| formula | space group | theory | spectral width of the hyperbolic regime [eV] | average imaginary part of the interband relative permittivity (800–2500 nm) |
|---|---|---|---|---|
| BaZn2In2 | P4/nmm | r²SCAN | 0.00 | 23 |
| BaAuZn2Ga | I4mm | r²SCAN | 0.00 | 34 |
| La3Cu4Zn4 | Immm | r²SCAN | 0.00 | 52 |
| Ca3Mg4In4 | Immm | r²SCAN | 0.00 | 27 |
| AuInAs2 | P2/m | r²SCAN | 0.00 | 40 |
| Ta5W | P4/mmm | r²SCAN | 0.00 | 22 |
| La3Bi2Se | Immm | r2SCAN+rVV10 | 0.00 | 1.9 |
| Ca2Pd5Au4 | Fmmm | r²SCAN | 0.00 | 30 |
| LaYSe2 | R-3m | r2SCAN+rVV10 | 0.00 | 4.9 |
| Mg5In4 | I4/mmm | r²SCAN | 0.00 | 73 |
| Sr2RhSi3 | Fmmm | r²SCAN | 0.30 | 24 |
| Er2Ni3B6 | Cmmm | r²SCAN | 0.00 | 36 |
| Tm2Zn17 | R-3m | r²SCAN | 0.00 | 51 |
| Hf4C3N | R-3m | r²SCAN | 0.00 | 14 |
| Y2Ni5Zn5 | Pmmm | r²SCAN | 0.00 | 34 |
| Sn5SbTe4 | I4/mmm | r2SCAN+rVV10 | 0.00 | 55 |
| Mg3AgBi | P2_1/m | r²SCAN | 0.00 | 35 |
| LaPdCuAu | R3m | r²SCAN | 0.00 | 38 |
| AgIn3 | P4/mmm | r²SCAN | 0.00 | 67 |
| Ba2AuGa7 | P-4m2 | r²SCAN | 0.00 | 32 |
| SrPdBi3 | Pmn2_1 | r2SCAN+rVV10 | 0.00 | 34 |
| CaLaPt4In2 | P-6m2 | r²SCAN | 0.00 | 40 |
| Zr3Cu4Ge6 | I4/mmm | r²SCAN | 0.00 | 40 |
| Sr2NiPdN | P4/mmm | r²SCAN | 0.81 | 9.9 |
| CaMg4Au | Pmma | r²SCAN | 0.00 | 41 |
| Mg4ZrNb3N8 | R-3m | r²SCAN | 0.56 | 3.3 |
| Nd2Pd3Ge5 | Ibam | r²SCAN | 0.00 | 42 |
| Ag5Zn4Ga | P4/mmm | r²SCAN | 0.00 | 24 |
| La4ScMg | P4/mmm | r²SCAN | 0.00 | 48 |
| AuSn | Pnma | r²SCAN | 0.00 | 45 |
| Sr2Pt3ZnAl4 | P-4m2 | r²SCAN | 0.00 | 43 |
| SrPt2AlSi | I-4m2 | r²SCAN | 0.00 | 32 |